DFT results

Formula  Space group  Case  Theory  Remark  Result
polar Pca2₁ Hf₀.₅Zr₀.₅O₂ containing Mg on 9.38% of cation sites together with compensating O-site vacancies on 4.69% of O sites  -  zero external stress, random alloy modelled by one Zr₁₅Hf₁₄Mg₃O₆₁ SQS  HSE06  not checked against measurements  Hill bulk modulus 187 GPa; Hill shear modulus 83 GPa
gas-phase dissociation WCp(CO) → WCp + CO  -  -  B2GP-PLYP-D3(BJ)//ωB97X-D3(BJ)  not checked against measurements; a ground state's spin is unsure; a structure keeps a stray imaginary mode  bond dissociation energy at 0 K 2.28 eV
a single Mo adatom on W(110) with Ge in a quarter of its top layer  -  -  r²SCAN+rVV10  this method missed its lab check on metal adatoms; the added element's arrangement is assumed; one such structure, met by chance  adsorption energy from the free atom, once it has entered or rearranged the surface -6.533 eV
gas-phase ion-pair dissociation e⁻ + ZrCl₂I → ZrClI⁺ + Cl⁻ + e⁻  -  -  r²SCAN-D4//ωB97X-D3(BJ)  not checked against measurements  thermochemical threshold energy at 0 K 8.75 eV
a-Si₃N₄ with 4.3 NH₂/nm² and 4.3 NH/nm²  -  reaction [C11H19O2]* + Ru(EtCp)2 → EtCp* + [C11H19O2]Ru(EtCp) (Ru(EtCp)2 = bis(ethylcyclopentadienyl)ruthenium) at a full inhibitor layer of 2,2,6,6-tetramethyl-3,5-heptanedione (enol) (bound by Hthd + NH2* → C11H19O2* + NH3; 1.7 per nm²), 1.16 nm² supercell  optB88-vdW//r²SCAN+rVV10  not checked against measurements; from a constrained structure, not a true saddle; its edge-sharing tetrahedra may be unusually reactive; one patch of a glass that a learned potential made; the slab has a lower form  transition-state energy (relative to the separated reactants) 9.42 eV; activation barrier (from the adsorbed state) 10.50 eV
bare Ru(0001)  -  reaction MoO2Cl2 → MoOCl2* + O* at a full inhibitor layer of 3-hexyne (bound by hexyne → C6H9* + ½ H2; 3.2 per nm²), less one molecule per cell,, 1.57 nm² cell  optB88-vdW//r²SCAN+rVV10  not checked against measurements  reaction energy (from the separated reactants to the adsorbed products) -1.05 eV
gaseous RuH2(CO)3  -  name: tricarbonyldihydridoruthenium  ωB97M-V//ωB97X-D3(BJ)  -  Ru 4d share of the orbital emptied by vertical ionization 88 %; O 2p share of the orbital emptied by vertical ionization 6 %; root-mean-square radius of the orbital emptied by vertical ionization 1.3 Å
gaseous RhF2Cl⁺  -  quartet, cation of: chlorodifluororhodium  ωB97X-D3(BJ)  -  Rh-F distance (center to ligand) 1.778 Å; Rh-Cl distance 2.119 Å; Cl-Rh-F angle 99 degrees; F-Rh-F angle 162 degrees
OH-terminated amorphous TiO₂ (4.1 OH nm⁻²)  -  MoCl5 adsorbed on a full inhibitor layer of bis(dimethylamino)dimethylsilane (bound by SiMe2(NMe2)2 + H* → SiC4H12N* + C2H7N; 2.0 per nm²), 1.46 nm² supercell  r²SCAN+rVV10  not checked against measurements; one patch of a glass that a learned potential made; the adsorbed precursor is ionized, so this holds only at about one per cell  molecular adsorption energy (negative if bound) -0.91 eV
the gas-phase reaction [IrCl(CO)2]2 → 2 IrCl(CO)2  -  -  a collision-limit estimate on ωB97M(2)//PBE0-D3(BJ)  not checked against measurements  log10 of an upper bound on the high-pressure rate constant in s⁻¹ (200 °C) -7.4; log10 of an upper bound on the high-pressure rate constant in s⁻¹ (300 °C) -2.6; log10 of an upper bound on the high-pressure rate constant in s⁻¹ (400 °C) 0.7
CH₃CH(CH₃)CH(CH₃)CH₃* → CH₃CH(CH₃)C(CH₃)CH₃* + H* on the Al-terminated RuAl(100) surface  -  -  optB88-vdW//rev-vdW-DF2  not checked against measurements  reaction energy (each species adsorbed separately) 0.26 eV
elementary step AlH(CH₃)Cl* → AlHCl* + CH₃* on IrAl(110) with mixed Al/Ir termination  -  -  harmonic transition-state theory on optB88-vdW//rev-vdW-DF2  the same calculation in rev-vdW-DF2 missed its lab check on barriers; a bond is so stretched that an adsorbate may be little more than its pieces  log10 of the forward rate constant in s⁻¹ (200 °C) 3.6; log10 of the forward rate constant in s⁻¹ (300 °C) 5.1; log10 of the forward rate constant in s⁻¹ (400 °C) 6.2; log10 of the backward rate constant in s⁻¹ (300 °C, per site at unit coverages) 5.9
wurtzite ZnO(0001), hydroxylated (5.6 bridging OH nm⁻²), after HCl uptake of 5.5 nm⁻²  -  reaction HCl(g) → HCl(surface, split or whole), 1.08 nm² surface cell  r²SCAN+rVV10  not checked against measurements; a rebuilt layer, which a real surface needn't reach; the polar slab has an unscreened field  mean reaction energy (from zero up to this coverage) -2.04 eV; mean reaction energy (from 3.7 per nm² up to this coverage) -1.69 eV
an O vacancy in amorphous In-Ga-Zn oxide (In:Ga:Zn = 3:1:1)  -  mean over 6 sites with 2 In + 2 Zn around the O site  HSE06  a learned potential made the glass; not checked against measurements; the RPA puts such levels lower in energy; leaves out sites that trap nothing; some of its traps are shallow in r2SCAN, and may ionise in a larger cell  transition level below conduction band (+2/0) -0.33 eV; transition level below conduction band (+2/0, after any downhill hop at each charge) -0.63 eV; transition level below conduction band (+2/0, with both charges kept at one site) -0.28 eV
the Σ57 (774)[1-10] symmetric tilt grain boundary in bcc Ta  -  -  r2SCAN  -  radius of the largest interstitial hole, to the nearest nucleus 2.12 Å
gold  Fm3̄m  hop of a single Ta impurity into an adjacent Au vacancy, d = 2.92 Å, Δ(x, y, z) = (0, 0.5, 0.5) in fractional coordinates  r2SCAN  not checked against measurements; may depend on the cell's size  energy barrier 1.36 eV
Al(CH3)3I adsorbed on Al-terminated θ-CuAl2(001)  -  -  optB88-vdW//rev-vdW-DF2  the same calculation in rev-vdW-DF2 missed its lab check; some starts fell apart, so it may be short-lived  formation energy (against Al(s), CH4(g), HI(g) and H2(g)) -0.80 eV
aluminum nitride  P6₃mc  hexagonal wurtzite, uniaxial [21̄1̄0] tension superimposed on a constant hydrostatic tensile preload of 2 GPa, other stresses relaxed, stress and strain zeroed after preloading  r2SCAN  -  distance between the Al-N neighbours that the load stretches most (at 12.5% tensile strain) 1.976 Å; distance between the Al-N neighbours that the load stretches most (at 15% tensile strain) 1.994 Å; distance between the Al-N neighbours that the load stretches most (at 17.5% tensile strain) 2.006 Å; distance between the Al-N neighbours that the load stretches most (at 18.2% tensile strain) 2.006 Å; distance between the Al-N neighbours that the load stretches most (at 18.8% tensile strain) 2.006 Å
gaseous SnH2(C2H4)⁻  -  doublet, in loosely held pieces, anion of: (ethylene)dihydridotin  ωB97X-D3(BJ)  -  Hirshfeld charge on the Sn atom -0.53 e; Hirshfeld spin population on the Sn atom 0.94
gaseous Al(NMe2)  -  -  ωB97M-V//PBE0-D3(BJ)  -  ground-state spin multiplicity 1
Si–Si bond rupture on H₂O attack in aqueous medium (silicon represented by the cluster SiH₂(OH)–SiH₂F)  -  +3 explicit H2O, pure H2O, associative  ωB97M-V/SMD//B3LYP-D4  this method missed its lab check  Gibbs energy of the reactant complex relative to the separated reactants (25 °C) 13.0 kJ/mol; Gibbs energy of the first transition state relative to the separated reactants (Si-O forms and 2 H transfers, 25 °C) 76.4 kJ/mol; Gibbs energy of the intermediate relative to the separated reactants (adduct, 25 °C) 70.7 kJ/mol; Gibbs energy of the second transition state relative to the separated reactants (Si-Si breaks and 2 H transfers, 25 °C) 99.5 kJ/mol; Gibbs energy of the product complex relative to the separated reactants (25 °C) -106.1 kJ/mol
Al(MeCp)I2 adsorbed on Al/Sc-terminated Al3Sc(111)  -  -  detailed balance with unit sticking on RPBE//rev-vdW-DF2  the same calculation in rev-vdW-DF2 missed its lab check on binding energies  log10 of the desorption rate constant in s⁻¹ (200 °C) 9.4; log10 of the desorption rate constant in s⁻¹ (300 °C) 10.8; log10 of the desorption rate constant in s⁻¹ (400 °C) 11.7
pristine InP(110) after adsorption of 0.7 HBr/nm²  -  removal of one surface atom as InBr(g), 1.47 nm² surface cell  HSE06//r²SCAN+rVV10  not checked against measurements; an upper bound  removal energy (at the easiest site found, with any ligands taken from the surface) 2.54 eV
amorphous Al2O3 with 7.2 F per nm²  -  reaction aniline → NHPh* + H* (by N-H scission), 1.11 nm² cell  optB88-vdW//r²SCAN+rVV10  not checked against measurements; one patch of a glass that a learned potential made; the slab has a lower form  reaction energy (from the separated reactants to the adsorbed products) -0.54 eV
bare Mo(110) surface  -  C atom (in CO; bonded to O, and to 3 Mo of the surface; one of 2 alike) of the adsorbed product of the step Co(C5H5)(CO)* → Co(C5H5)* + CO* (earlier: CoCp(CO)2 dissociates at its bond to CO), θ = 0.89 nm⁻²  r²SCAN ΔSCF on r²SCAN+rVV10 geometries  its lab check passed, but had no case like this; the product may have lower forms  core-level C 1s binding energy (from the Fermi level, calibrated to one measured line) 284.51 eV
a Si dangling bond (backed by three N) near the interface of Si3N4 on the polar faces of GaN  -  1.0 Å into the amorphous Si3N4 from interface 2, the N face, (000-1), of GaN against Si3N4, total charge 0, reaction: Si-H + H′2 → Si-H′ + HH′  RPBE + transition-state theory with a kT/h prefactor  one path at one site in one model; not checked against measurements  log10 of the zero-point-corrected forward rate per second (at 125 °C) -7.0; log10 of the zero-point-corrected forward rate per second (at 400 °C) 1.4; log10 of the zero-point-corrected reverse rate per second (at 125 °C) -16.5; log10 of the zero-point-corrected reverse rate per second (at 400 °C) -4.3
amorphous phase of In-Ga-Zn-O with 10:1:1 cation stoichiometry  -  hydroxyl's O at interstitial H (charge -1; with two electrons trapped on metals)  HSE06 ΔSCF on r²SCAN geometries  a learned potential made the glass; most sites may ionize in a larger cell; some sites aren't minima in HSE06; most sites include a lasting rearrangement of the glass; most sites are probably less stable than at charge +1  scatter (1σ) of the core-level O 1s binding-energy shift (over 17 sites) 0.50 eV
P-doped wurtzite Al₀.₆₇Sc₀.₃₃N (2.08% anion substitution)  -  zero external stress, random alloy modelled by one Al₃₂Sc₁₆PN₄₇ SQS  LDA  the same calculation in r2SCAN+rVV10 missed its lab check  optical permittivity perpendicular to c 5.49; optical permittivity along c 5.84
α-cristobalite SiO2(101) with 4.9 single silanols per nm²  -  etch step (*O)Si(CH3)3 + HF(g) + NH3(g) → *OH + NH3(g) + SiF(CH3)3(g) (HF breaking the last Si-O back bond, with NH3 as the proton's relay), 1.63 nm² cell  r²SCAN+rVV10  other bonds change too; the saddle covers only a later part of the step; so low a frequency is only rough  lower bound on the transition state's imaginary frequency 104 cm-1
BN  F-43m  Mg on B's site, charge -1  r2SCAN  -  Bader charge of N (mean over 4 atoms 1.8 Å from the defect's centre) -2.24 e; Bader charge of B (mean over 12 atoms 2.6 Å from the defect's centre) 2.20 e
gaseous Si(NCO)2  -  name: bis(isocyanato)silicon  ωB97X-D3(BJ)  -  zero-point energy 0.757 eV; lowest harmonic wavenumber 52 cm-1; highest harmonic wavenumber 2377 cm-1
diamond cubic Si  Fd-3m  As on Si's site next to C on Si's site, in its lowest form at each charge  DD-r²SCAN  the pair may not be bound  lowest principal value of the elastic dipole (positive if it expands the crystal) (charge +1, Fermi level at the valence band top) -13.4 eV; middle principal value of the elastic dipole (positive if it expands the crystal) (charge +1, Fermi level at the valence band top) -13.4 eV; highest principal value of the elastic dipole (positive if it expands the crystal) (charge +1, Fermi level at the valence band top) -11.9 eV